Compound & Symmetry & System & Method & Remark & Axial ⁹¹Zr hyperfine coupling b (A∥ = a + 2b) [MHz] \\
\hline
monoclinic ZrO2 & P2_1/c & Cl–C defect pair (Cl_O–C_O), charge -2, spin 1/2, on the O site with 4 Zr at a mean 2.21 Å and the O site with 3 Zr at a mean 2.09 Å, about C1 symmetry, nucleus: Zr with 7 O at 2.06 to 2.29 Å, 5.55 Å from the atom with the most spin & PBEsol on HSE06 geometries & hardly checked against measurements for such a metal; the orbital term is left out, and may be large; the isotropic part lacks core polarization & 0.47 \\